DFT results

| Compound | Symmetry | System | Theory | Remark | Result |
|---|---|---|---|---|---|
| Nb | - | (001) film, about 14 Å thick, with Ta for the outermost Nb | DFT (LDA) | - | density of states within about 0.2 eV of the Fermi level 1.123 states/eV per atom |
| Sb1 Te2 Ti2 | R-3m | - | mBEEF | - | density of states within about 0.2 eV of the Fermi level 0.580 states/eV per atom |
| Ti2MoFe | P4/mmm | (110) surface, 6.4 Å film | DFT (PBEsol) | - | density of states within about 0.2 eV of the Fermi level 1.329 states/eV per atom; spin polarisation near the Fermi level -8.39 %; largest spin moment on one atom 1.186 μB |
| B6 Hf1 Sc2 | P6/mmm | - | WC | - | density of states within about 0.2 eV of the Fermi level 0.251 states/eV per atom |
| Sc3Zr | - | (0001) film, about 8 Å thick, with Hf for the outermost Sc | MGGAC | - | density of states within about 0.2 eV of the Fermi level 1.861 states/eV per atom |
| Ag1 Pb1 Sm1 | P63mc | - | hybrid DFT (HSE06) | doubtful | density of states within about 0.2 eV of the Fermi level 1.373 states/eV per atom |
| Ag1 Lu1 Sn1 | - | film, in (10-10) orientation,, thickness t ≈ 8 Å | DFT (r2SCAN) | - | density of states within about 0.2 eV of the Fermi level 0.602 states/eV per atom |
| BaYb2NiO5 | - | (100) film, about 7 Å thick, with Mn for the outermost Ni | DFT (PBEsol) | doubtful | density of states within about 0.2 eV of the Fermi level 2.062 states/eV per atom; spin polarisation near the Fermi level -97.11 %; largest spin moment on one atom 2.631 μB |